Calculated properties

| crystal | symmetry | case | functional | remark | result |
|---|---|---|---|---|---|
| wurtzite-structure ZnO with 25% of its cation sites occupied by Be | - | (0001) film, +1% epitaxial strain, one Zn₃₆Be₁₂O₄₈ SQS supercell, single-domain state | LDA | not checked against measurements | piezoelectric constant e33 1.33 C/m²; piezoelectric constant e31 -0.53 C/m²; piezoelectric constant e15 -0.41 C/m²; piezoelectric constant e31,f of a clamped film -1.15 C/m² |
| neutral Ti atom interacting with a neutral Pt atom in vacuum | - | collision: head-on, energy: CM frame, electronic state: lowest found | scalar-relativistic ωB97M-V | not checked against measurements | distance of closest approach (at 300 eV) 0.854 Å; distance of closest approach (at 1000 eV) 0.637 Å; distance of closest approach (at 3000 eV) 0.4545 Å |
| gas-phase dissociative electron attachment e⁻ + MoOCl(OMe) → MoO(OMe) + Cl⁻ | - | - | B2GP-PLYP-D3(BJ)//ωB97X-D3(BJ) | not checked against measurements | thermochemical threshold energy at 0 K 0.84 eV |
| gas-phase reaction Al(NMe2)2 → Al(NMe2) + NMe2 | - | - | a collision-limit estimate on ωB97M(2)//PBE0-D3(BJ) | not checked against measurements | log10 of an upper bound on the high-pressure rate constant in s⁻¹ (200 °C) -2.5; log10 of an upper bound on the high-pressure rate constant in s⁻¹ (300 °C) 1.2; log10 of an upper bound on the high-pressure rate constant in s⁻¹ (400 °C) 3.8 |
| clean TiN(100) versus amorphous SiO₂ with a surface OH density of 4.1 per nm² | - | initial uptake of tetrakis(dimethylamido)molybdenum after the inhibitor acetylacetone (enol) (100 Pa; a full layer wherever it stays), gas-phase precursor at a pressure of 10 Pa | transition-state theory on optB88-vdW//r²SCAN+rVV10 (no better than guessing on published processes) | r2SCAN+rVV10 missed its lab check on sticking probabilities; first steps on ideal surfaces, not a film's selectivity; one patch of a glass that a learned potential made; the slab has a lower form; this approach missed its lab check on selectivity; uptake on SiO2 may be too high; uptake on TiN(100) may be too low | log10 of the uptake rate on TiN(100) over that on SiO2 (150 °C) -44.9; log10 of the uptake rate on TiN(100) over that on SiO2 (250 °C) -38.4; log10 of the uptake rate on TiN(100) over that on SiO2 (350 °C) -33.9 |
| Al (aluminum) | Fm3̄m | free-standing 0.87 nm diameter [100] nanowire, 15 atoms per unit cell | RPBE on rescaled r²SCAN geometries | this method missed its lab check on elements' work functions | work function 4.18 eV |
| short-circuited MoN(0001)/Hf₀.₅Zr₀.₅O₂(111)/MoN(0001) capacitor with a polar Pca2_1 film and N-terminated electrodes | - | ferroelectric: ordered alloy, 6 cation layers, single domain, electrodes: NiAs-type MoN strained to the ferroelectric, interfaces: abrupt, polarization reference: cubic fluorite | PBEsol on r²SCAN+rVV10 geometries | the same calculation in r2SCAN+rVV10 missed its lab check; the electrode is strained by up to 5.4%; an electrode reconstructed; includes any change in the interface's bonding | change in the electron barrier on polarization switching (pointing away from the electrode minus toward it) 0.22 eV |
| gas-phase dissociation Ni(MeCp) → Ni + MeCp | - | - | B2GP-PLYP-D3(BJ)//ωB97X-D3(BJ) | not checked against measurements | bond dissociation energy at 0 K 2.75 eV |
| aqueous-phase scission of the germanium–silicon bond in Ge(OH)₂F-SiH₃ (a molecular model for SiGe) by the HF₂⁻ ion | - | 3 extra explicit H2O, [etchant] = 1 M, associative pathway | PBE0-D3(BJ)/SMD//B3LYP-D4 | this method missed its lab check; B3LYP-D4 and ωB97M-V disagree, so the saddle may be misplaced; ωB97M-V's barriers for Ge and SiGe are far above those from measured etch rates | Gibbs energy barrier at 25 °C (largest rise from the reactants or any minimum reached first) 157.1 kJ/mol; log10 of the Eyring rate per bond in s⁻¹ (25 °C, 1 mol/L of etchant) -14.7 |
| hexagonal wurtzite ZnO(0001) surface hydroxylated with 5.6 bridge-bonded OH per nm² | - | reaction O-ZnEt* + O → O-Zn(CH2CH2)* + OH (hydrogen abstraction by a radical; following O-H* + ZnEt2 → O-ZnEt* + C2H6; the grafted Zn is bonded to one O and one OH of the surface), 1.08 nm² simulation cell | r²SCAN+rVV10 | not checked against measurements; charge probably enters the slab's conduction band, so it's sensitive to the k-mesh and method; the polar slab has an unscreened field | reaction energy (from the separated reactants to the separated products) -0.66 eV; reaction energy (from the separated reactants to the separated products, at the best site found) -0.74 eV |
| amorphous SiO₂ with 4.1 OH per 100 Å² of surface | - | HfCl4 adsorbed on a full inhibitor layer of CF3COOH (bound by CF3COOH + OH* → C2O2F3* + H2O; 3.4 per nm²), surface cell area 1.45 nm², p = 10 Pa | transition-state theory on rev-vdW-DF2//r²SCAN+rVV10 | not checked against measurements; one patch of a glass that a learned potential made; the slab has a lower form; with estimated vibrations | log10 of the equilibrium fractional coverage by the intact molecule, ignoring reactions (250 °C) -9.0 |
| amorphous indium gallium zinc oxide with an atomic ratio of In:Ga:Zn = 1:3:2 | - | O atom (bonded to 1 In and 2 Zn; 3.81 Å from the defect) at an O vacancy holding one H (charge +1; as H on metal; the missing O was bonded to 2 Ga and 1 Zn; nearest metals Ga at 1.9 Å, Zn at 1.9 Å, Ga at 2.4 Å, Ga at 3.7 Å and Zn at 3.9 Å) | r²SCAN | not checked against measurements; a learned potential made the glass; without the cell's charged background, about 0.2 eV higher per unit of positive charge; with the core hole its sign may differ | initial-state O 1s binding-energy shift (relative to its element's mean in the defect-free film) -0.90 eV; initial-state O 1s binding-energy shift (relative to the same atom without the defect) 0.06 eV |
| low-density amorphous InGaZnO₄ (4.75 g/cm³) | - | H that isn't a hydroxyl's at an O vacancy holding two H (charge +1; with one electron trapped on metals) | HSE06 on r²SCAN geometries | not checked against measurements; a learned potential made the glass; such forms are almost never the stable ones; some sites aren't minima in HSE06 | isotropic ¹H hyperfine coupling (mean over 4 sites) 82 MHz; isotropic ¹H hyperfine coupling (lowest of 4 sites) 3 MHz; isotropic ¹H hyperfine coupling (highest of 4 sites) 263 MHz; scatter (1σ) of the isotropic ¹H hyperfine coupling (over 4 sites) 124 MHz |
| Si-terminated TaSi₂(101̄2) with an adlayer of H atoms | - | periodic surface cell of 1.53 square nanometres | rev-vdW-DF2 | - | work function (7.9 per nm²) 4.56 eV; mean Bader charge per adsorbate (7.9 per nm²) -0.58 e; work function (9.8 per nm²) 4.63 eV; mean Bader charge per adsorbate (9.8 per nm²) -0.57 e; work function (13.8 per nm²) 4.70 eV; mean Bader charge per adsorbate (13.8 per nm²) -0.56 e |
| Sb_4 adsorbed on NH-for-N substituted TiN(111) (the next N layer fully replaced by NH) | - | most stable structure located, not reacted with the substrate | RPBE | the same calculation in r2SCAN+rVV10 missed its lab check; an idealized termination | binding energy per atom against isolated adatoms (positive if bound) 1.99 eV; energy to detach one atom as an isolated adatom 3.20 eV; binding energy per atom against free atoms (positive if bound) 2.14 eV; energy to split into adsorbed clusters of 2 and 2 atoms 2.58 eV |
| step-and-terrace 4H-SiC(0001̄) surface, H-covered, with a step height of one bilayer | - | reaction SiH2Cl2(g) + H* → SiH2Cl* + HCl(g) (exchange with a surface group; the two bonds swap partners) at a surface Si atom at a step's edge, 2.62 nm² simulation cell | transition-state theory on RPBE//r²SCAN+rVV10 | not checked against measurements; a higher saddle may lie on the way | log10 of the rate of crossing the barrier in s⁻¹ (from the gas at 1 Torr, per free site, 1100 °C) -7.7; log10 of the rate of crossing the barrier in s⁻¹ (from the gas at 1 Torr, per free site, 1350 °C) -6.0; log10 of the rate of crossing the barrier in s⁻¹ (from the gas at 1 Torr, per free site, 1600 °C) -4.8 |
| a free-standing (112) film of 8 cation layers cut from tetragonal (P42/nmc) Hf0.5Zr0.5O2 | - | indexed on a 3.6 × 3.6 × 5.2 Å cell, Hf and Zr in alternate planes, with 1 HF taken up on each face per 37 Å² cell | r²SCAN+rVV10 | not checked against measurements; it may have no barrier to the lower form; sensitive to the arrangement of H; only metastable | mean cation Bader charge in cation layer 7 (counted from the face with the higher vacuum level) 2.65 e; mean cation Bader charge in cation layer 8 (counted from the face with the higher vacuum level) 2.66 e |
| amorphous indium gallium zinc oxide with an atomic ratio of In:Ga:Zn = 5:1:6 | - | Zn atom (bonded to 5 O at 1.99 to 2.25 Å), no defects, quench #4 | r²SCAN | such values missed their lab check; a learned potential made the glass | quadrupole coupling C_Q of ⁶⁷Zn -15.4 MHz; field-gradient asymmetry η 0.88 |
| neutral F atom interacting with a neutral Re atom in vacuum | - | state: lowest found, energy reference: free atoms | scalar-relativistic CCSD(T) | not checked against measurements; lacks spin-orbit coupling, which matters here | interaction energy (0.8 Å apart) 165.0 eV; interaction energy (0.9 Å apart) 95.44 eV; interaction energy (1 Å apart) 55.58 eV; interaction energy (1.1 Å apart) 31.68 eV; interaction energy (1.2 Å apart) 17.11 eV; interaction energy (1.3 Å apart) 8.324 eV |
| Cu2O(100) with 5.6 bridging OH per nm² (a model of copper's native oxide) | - | reaction Ru(EtCp)(dmpd) → C14H19Ru* + H* (by C-H scission; Ru(EtCp)(dmpd) = (2,4-dimethylpentadienyl)(ethylcyclopentadienyl)ruthenium), 1.43 nm² cell | r²SCAN+rVV10 | - | H-O distance at the transition state (a bond that the reaction forms) 1.34 Å; C-Cu distance at the transition state (a bond that the reaction forms) 1.94 Å; C-H distance at the transition state (a bond that the reaction breaks) 1.34 Å; lower bound on the transition state's imaginary frequency 896 cm-1 |
| hydroxylated α-Al2O3(0001), with 15.3 bridging OH per nm² | - | band of the bend of OH bonded to two Al (the 4th highest in wavenumber of 4 such; one mode per cell) at the reacting site after the step O-H* + O-HfCl3* → (O)2HfCl2* + HCl (earlier: HfCl4 binds at O-H and loses Cl as HCl), 1.4 nm² cell | r²SCAN+rVV10 | not checked against measurements; the product may have lower forms; less sure, as it couples to atoms that were held | infrared intensity (per cell, field normal to the surface) 0.2 km/mol |
| W_ad on free-standing ML 2H-WS₂ | - | - | HSE06 | the same atoms are lower as another defect; such sites, shapes and spins missed their lab check | net spin moment (charge +1) 5 μB; net spin moment (charge 0) 0.0 μB; net spin moment (charge -1) 1 μB |
| the first transition state in the aqueous cleavage of the Si-O bond of Si(OSiH3)2(OCH3)-OSiH3 (a cluster model of SiO2) by F⁻ | - | 3 further explicit waters, etchant at 1 mol/L, associative path; at this point: Si-F forms | B3LYP-D4/C-PCM | - | Si-O distance (bond to the leaving group) 1.644 Å; magnitude of the imaginary frequency 72 cm-1; Si-F distance (forming bond) 2.293 Å; angle between the forming bond and the bond to the leaving group 79 degrees |
| the second intermediate in the aqueous cleavage of the Ge-N bond of Ge(OH)3-NHGe(OH)3 (a cluster model of the oxidised surface of a nitride of Ge) by H2O2 (keeping its O-O bond) | - | 3 further explicit waters, etchant at 1 mol/L, associative path; at this point: adduct | B3LYP-D4/C-PCM | - | Ge-N distance (bond to the leaving group) 2.085 Å |